When SiH3SiH on the Si-terminated (10-12) surface of NbSi2 is calculated with rev-vdW-DF2, the sum of net atomic Bader charges over the adsorbate is -0.63 e, the ΔWF on adsorption, 1.53 nm² per adsorbate is -0.25 eV and the upper end of the adsorbate's harmonic vibrational spectrum is 2131 cm-1.
When (tert-butyl)phosphine adsorbed on amorphous HfO2 with 6.7 OH/nm² (in-plane cell area 1.19 nm²) is calculated with transition-state theory on rev-vdW-DF2//r²SCAN+rVV10 (remark: not checked against measurements; one patch of a glass that a learned potential made), the activation energy for molecular desorption from the Arrhenius equation at 250 °C is 0.76 eV, the common logarithm of k_des in s⁻¹ for the molecularly adsorbed species leaving intact at 150 °C is 7.9, the common logarithm of k_des in s⁻¹ for the molecularly adsorbed species leaving intact at 250 °C is 9.6, the common logarithm of k_des in s⁻¹ for the molecularly adsorbed species leaving intact at 350 °C is 10.8 and the common logarithm of k_des in s⁻¹ for the molecularly adsorbed species leaving intact at 450 °C is 11.6.
We ran hybrid DFT (HSE06) on Zr on Si's site next to interstitial H in alpha-quartz SiO2 (P3221) (charge 0, spin 1/2, about C1 symmetry, nucleus: Si with 4 O at 1.61 to 1.62 Å, 4.93 Å from the atom with the most spin) (remark: this charge is never the stable one) and found that its Voronoi atomic spin population ρ is 0.004 electrons, its spin-up minus spin-down s occupation in the atom's PAW sphere is 0.002 electrons and its p-orbital spin population in the atom's PAW sphere is 0.002 electrons.
When a zirconium film strained to the in-plane lattice constant of bare TaC(100) (1 ML film) is calculated with r²SCAN+rVV10, the work function (WF) is 3.94 eV, the closest film–substrate contact to C, first film layer is 2.21 angstrom, the Bader charge per atom in the first layer is 0.55 e, the top-layer spin magnetic moment per atom (Hirshfeld, absolute value) is 0.74 Bohr magnetons and the first moment of the top layer's d-projected DOS relative to EF is 1.49 eV.
When gaseous FeCpH(CO)2⁻ (doublet, anion of: dicarbonyl(cyclopentadienyl)hydridoiron) is calculated with PBE0-D3(BJ)//ωB97X-D3(BJ), the ΔE_elec (quartet − doublet) is 0.54 eV.
When interstitial H (charge 0; as H on metal; nearest metals Zn at 1.8 Å, In at 2.0 Å, Zn at 3.1 Å, In at 3.1 Å and Zn at 3.1 Å) in a-InGaZnO (In:Ga:Zn = 4:2:3) is calculated with HSE06 on r²SCAN geometries (remark: not checked against measurements; a learned potential made the glass; the structure isn't a minimum in HSE06; this form is never the stable one in HSE06), the standard deviation of the full EPR spectrum due to In, Ga and H hyperfine splittings is 19.6 mT, the standard deviation of the full EPR spectrum due to In, Ga and H hyperfine splittings excluding the largest-contributing nucleus is 15.2 mT and the effective fraction of the ~170-atom cell over which the spin is delocalised (participation ratio) is 0.036.
We ran transition-state theory on ωB97M-V//r²SCAN+rVV10 on the reaction C3H7O* + H* → iPrOH at a full inhibitor layer of isopropanol (bound by iPrOH + OH* → C3H7O* + H2O; 3.6 per nm²) on amorphous Al2O3 with 7.2 OH/nm² (in-plane cell area 1.11 nm²) (remark: r2SCAN+rVV10 missed its lab check on layers' densities and losses; one patch of a glass that a learned potential made; the slab has a lower form) and found that its Arrhenius Ea of the forward reaction at 250 °C is 0.78 eV, its log10 of the forward rate constant in s⁻¹ at 250 °C is 5.1, its lg(k_rev/s⁻¹), T = 250 °C is 8.7, its kB T² d ln k_des/dT for the gaseous product at 250 °C is 0.91 eV and its log10 of the first-order rate constant for desorption of the gaseous product in s⁻¹ at 250 °C is 8.8.
When the aqueous cleavage of the Ge-Si bond of GeH2(SiH3)-SiH3 (a cluster model of SiGe) by water (helped by ethylenediamine) (3 further explicit waters, etchant at 1 mol/L, direct path with no adduct) is calculated with r²SCAN-D4/SMD//B3LYP-D4 (remark: this method missed its lab check; rough, as its top isn't a saddle; ωB97M-V's barriers for Ge and SiGe are far above those from measured etch rates), the maximum Gibbs energy rise from the reactants or any minimum to a later transition state at 25 °C is 143.8 kJ mol⁻¹ and the base-10 logarithm of the per-bond Eyring rate in s⁻¹ at 25 °C and an etchant concentration of 1 mol L⁻¹ is -12.4.
We ran transition-state theory with Eckart tunneling on PW6B95-D3(BJ)//ωB97X-D3(BJ) on the gas-phase oxidative addition IrH(CO)3 + HCl → IrH2Cl(CO)3 (remark: the same calculation in ωB97M-V missed its lab check on rates; may be far slower at low pressure) and found that its log10(k∞/cm³ molecule⁻¹ s⁻¹) at 100 °C is -19.9, its log10(k∞/cm³ molecule⁻¹ s⁻¹) at 200 °C is -18.5, its log10(k∞/cm³ molecule⁻¹ s⁻¹) at 300 °C is -17.5 and its log10(k∞/cm³ molecule⁻¹ s⁻¹) at 400 °C is -16.8.
We ran DFT-PBEsol on wurtzite GaN alloyed with Gd at 16.7% of the cation sites (0 GPa, Ga40Gd8N48 quasirandom supercell, single configuration, one polar domain) (remark: not checked against measurements) and found that its e33 piezoelectric coefficient is 1.20 C/m², its e31 piezoelectric coefficient is -0.54 C/m², its e15 piezoelectric coefficient is -0.33 C/m² and its piezoelectric stress constant e31,f of a clamped thin film is -1.02 C/m².
When adsorbed H atom on H-precovered Rh(111), precoverage 13.9 × 10¹⁴ cm⁻² (slab cell with a surface area of 1.01 nm²) is calculated with optB88-vdW//rev-vdW-DF2 (remark: the same calculation in rev-vdW-DF2 missed its lab check on clean surfaces), the H2(g)-referenced formation energy is -0.40 eV and the adsorption energy relative to that on the clean surface (positive = destabilized) is 0.06 eV.
We ran RPBE on rescaled PBEsol geometries on the Mo impurity on the (111) surface of Cu (Fm-3m) (unreconstructed vicinal (557), A-type steps, 12.4 Å terraces, Mo substituting for a surface-layer Cu atom at the step foot, one per 7.6 Å of step length) (remark: relaxed with another moment than this method's) and found that its atomic magnetic moment of molybdenum is 1.6 Bohr magnetons.
When Al(CH3)3/Mo(110) is calculated with r²SCAN+rVV10//rev-vdW-DF2 (remark: the same calculation in rev-vdW-DF2 missed its lab check on binding energies; some starts fell apart, so it may be short-lived), the harmonic Gibbs free energy of adsorption at 10 Pa and 200 °C is -0.73 eV, the harmonic Gibbs free energy of adsorption at 10 Pa and 300 °C is -0.42 eV and the harmonic Gibbs free energy of adsorption at 10 Pa and 400 °C is -0.12 eV.
When a C atom (bonded to 3 H and C; one of 2 alike) of intact adsorbed SiH3(NEt2) on clean NiAl(110) surface (θ = 1.08 nm⁻²) is calculated with r²SCAN ΔSCF on r²SCAN+rVV10 geometries (remark: its lab check passed, but had no case like this; the hole is probably overscreened in this small cell), the C 1s BE (vs. EF, one-point calibration to experiment) is 285.04 eV.
We ran DFT (r2SCAN) on Mn on N's site in Ti2N (P42/mnm) and found that its atomic magnetic moment of manganese is 0.0 Bohr magnetons, its V_rel is 13.5 Å³ and its minimum Mn-Ti distance is 2.18 angstrom.
When the surface reaction SiHOC(CH3)(CHC(CH3)(O))(ads) → SiOC(CH3)(CHC(CH3)(O))(ads) + H(ads) on CsCl-type RuSi(110) with Ru/Si termination is calculated with RPBE//rev-vdW-DF2, the barrier height from the adsorbed reactant to the transition state is 0.79 eV.